Simulation summary

We ran rev-vdW-DF2 on the band of the Si-O stretch of O bonded to Ga and Si (one mode per cell) at the reacting site before the step O-H* + O-SiH2(NEt2)* → (O)2SiH2* + HNEt2 (earlier: SiH2(NEt2)2 binds at O-H and loses NEt2 as HNEt2) on amorphous InGaZnO4 surface with 6.9 OH groups per nm² (simulation cell of 1.2 nm²) (remark: not checked against measurements; one small patch, and a learned potential made the glass) and found that its infrared band strength per cell for out-of-plane polarisation is 16 km/mol.
When the point defect Sb(Zn) in zinc(II) oxide (spin state with total moment 0 μB for defect charge +3 and 1 μB for defect charge +2, metastable form of the defect at charge +3) is calculated with DFT-r2SCAN (remark: one charge is never the lowest (negative U)), the mass-weighted atomic displacement between the relaxed +3 and +2 charge states is 1.58 amu^½ Å and the peak atomic displacement for the +3/+2 charge-state pair is 0.12 Å.
We ran DD-PBE0 on HSE06 geometries on the Zn(Al)–Zn(Al) center in α-aluminium oxide [R-3c] (charge -1, spin 1/2, about C1 symmetry, nucleus: O with 3 Al at 1.82 to 1.95 Å and 1 Zn at 2.15 Å, 2.78 Å from the atom with the most spin) (remark: HSE06, which gave the structure, may spread the hole too far) and found that its ¹⁷O A_iso is -11.6 MHz, its ¹⁷O anisotropic hfi parameter (A∥ − a)/2 is -12.6 MHz and its local spin population from Voronoi analysis is 0.070 electrons.
We ran DFT-HSE06 on the La(Zr)–Y(Zr) center in zircon-type ZrSiO4 (most favourable atomic arrangement for each defect charge) (remark: the supercell may bias an open shell's anisotropy; it may have changed its form; not checked against measurements) and found that its ε(0/-1) − E_VBM at +2% biaxial (001) strain is 0.408 eV.
We ran DFT-r2SCAN on a free-standing (110) nanofilm (thickness 2.94 nm) of moly disilicide [I4/mmm] (13 atomic layers thick, top surface covered by an ordered oxygen overlayer at 5.6 atoms nm⁻², T = 300 K, current ∥ [1-1-1], from atomic-sphere projections) and found that its ballistic conductance fraction on the O adatoms is 2.1 %, its layer-resolved ballistic conductance fraction (layer 1 from the top, mixed Mo–Si plane) is 18.9 %, its layer-resolved ballistic conductance fraction (layer 2 from the top, mixed Mo–Si plane) is 5.9 %, its layer-resolved ballistic conductance fraction (layer 3 from the top, mixed Mo–Si plane) is 4.6 %, its layer-resolved ballistic conductance fraction (layer 4 from the top, mixed Mo–Si plane) is 4.5 % and its layer-resolved ballistic conductance fraction (layer 5 from the top, mixed Mo–Si plane) is 4.1 %.
When F(i) migration in nickel disilicide [Fm-3m] (in 1 bar HF + 1 bar H2, dilute limit assumed, compound phases excluded) is calculated with PBEsol + harmonic transition-state theory on rescaled r²SCAN geometries and vibrations (remark: not checked against measurements), the log10 permeability in atoms/(m·s) at 100 °C is -26.7, the log10 permeability in atoms/(m·s) at 400 °C is -6.7 and the log10 permeability in atoms/(m·s) at 800 °C is 2.7.
When the oxidation of the In–P bond in the InP cluster model In(OH)2(H2O)-PH2 by H2O2 in aqueous solution (microsolvated by 4 additional H2O, c(etchant) = 1 mol/L, oxidation in multiple steps) is calculated with ωB97M-V/SMD//B3LYP-D4 (remark: this method missed its lab check; the change with temperature is unreliable; B3LYP-D4 and ωB97M-V disagree, so the saddle may be misplaced; probably too high, as this functional overestimates saddles with a long O-O bond; the metal has fewer neighbors than in many solids, so may react far more easily than its film; the metal may hold too few waters; ωB97M-V's barriers on metals are below measured ones), the ΔG‡(80 °C, largest rise from reactants or any earlier minimum) is 117.2 kJ mol⁻¹ and the log10 k (Eyring, per bond, k in s⁻¹, 80 °C, 1 M etchant) is -4.5.
We ran DFT-r2SCAN on an O atom (bonded to 2 In, 1 Ga and 1 Zn at 1.96 to 2.23 Å) in amorphous In-Ga-Zn oxide (In:Ga:Zn = 1:4:1) (defect-free, quenched sample 8) (remark: such values missed their lab check; a learned potential made the glass) and found that its ¹⁷O quadrupolar coupling constant C_Q is 2.04 MHz and its quadrupolar asymmetry is 0.80.
We ran ωB97M-V//ωB97X-D3(BJ) on the gas-phase reaction Rh(CH2CHCH2)3 + HBr → Rh(CH2CHCH2)2Br + CH3CHCH2 and found that its κ_Eckart (highest TS, 100 °C) is 2.3, its κ_Eckart (highest TS, 200 °C) is 1.7, its κ_Eckart (highest TS, 300 °C) is 1.4 and its κ_Eckart (highest TS, 400 °C) is 1.3.
We ran LAK ΔSCF on r²SCAN geometries on an O atom (neighbours Zn at 1.94 Å (which has 3 O), In at 2.14 Å (6 O), In at 2.14 Å (6 O); 2.99 Å from the defect) at an O vacancy with one H 2.9 Å away (charge -1; as H on metal; the missing O was bonded to 3 In and 1 Zn; the metals nearest to the vacant site are In at 1.9 Å, In at 2.1 Å, Zn at 2.2 Å, In at 2.2 Å and In at 3.6 Å) in amorphous In-Ga-Zn oxide (In:Ga:Zn = 4:1:1) (remark: not checked against measurements; a learned potential made the glass; it may ionize in a larger cell; metals trap two of the electrons, and in HSE06 such forms are almost never as stable as charge +1; without the cell's charged background, about 0.2 eV higher per unit of positive charge) and found that its O 1s chemical shift in binding energy, referenced to the average of all O sites in the defect-free film is -0.72 eV.
We ran rev-vdW-DF2 on the band of the symmetric C-H stretch of CH3 bonded to Si (one mode per cell) at the reacting site after the step SiMe3(NMe2) → SiMe3* + NMe2* on bare (0001)-oriented β-Si3N4 surface (simulation cell of 1.5 nm²) (remark: not checked against measurements; the product may have lower forms) and found that its infrared band strength per cell for out-of-plane polarisation is 5.3 km/mol.
When the etch step *Sn + *OH + HCl(g) → *Sn-Cl + H2O(g) (HCl turning OH into H2O; once the site has reacted with 1 HCl) on clean rutile SnO2(110) surface (in-plane cell area of 1.29 nm²) is calculated with r²SCAN+rVV10 (remark: sensitive to the slab's thickness), the product Sn-Cl bond length (new bond) is 2.36 Å.
When V impurity in Nb4N3 [I4/mmm] (chemical potentials bounded by the elemental phases or spontaneous vacancy formation, competing compounds not considered) is calculated with PBEsol on r²SCAN geometries (remark: the same calculation in r2SCAN missed its lab check), the Q (V_Nb mechanism, equilibrium, Nb-rich, from the most stable site) is 5.38 eV and the equilibrium activation energy Q for diffusion via Nb vacancies in the N-rich limit, measured from its lowest-energy site is 3.35 eV.
When the cleavage of the Ge–O bond by H3PO4 in water for the Ge(OH)3-OGe(OH)3 cluster model of GeO2 (explicit solvation by 6 further H2O, 1 mol dm⁻³ etchant, by an associative mechanism) is calculated with PBE0-D3(BJ)/SMD//B3LYP-D4 (remark: this method missed its lab check; in ωB97M-V/SMD it lies below a neighboring minimum, so is no barrier from that side), the ΔG of TS2 vs. separated reactants (H transfer, 25 °C) is 24.6 kJ mol⁻¹.
When the reaction AsH2C(CH3)3(g) + CH3* → AsHC(CH3)3* + CH4(g) (exchange with a surface group; the molecule's H atom bonds to the surface group's C atom, and the rest of the molecule stays on the surface) at a surface In atom on otherwise clean InP(111)A 2×2 surface (adjacent P-H group, surface supercell of 1.80 nm²) is calculated with ωB97M-V//r²SCAN+rVV10 (remark: not checked against measurements), the transition-state energy relative to the adsorbed state is 1.16 eV, the apparent activation energy (TS relative to the separated reactants) is 0.27 eV and the reverse barrier from the adsorbed products is 1.72 eV.
When the Nb(Zr)–Sc(Zr) center in monoclinic zirconium oxide [P21/c] (most favourable atomic arrangement for each defect charge) is calculated with DFT-r2SCAN (remark: the pair may not be bound; the supercell may bias an open shell's anisotropy; not checked against measurements), the gradient of formation energy against tensile biaxial strain, (001) plane, charge -2, p-type limit (E_F at VBM) is -63 meV/% and the formation energy change per unit tensile strain under [100] uniaxial stress, q = -2, E_F at the valence band maximum is -91 meV/%.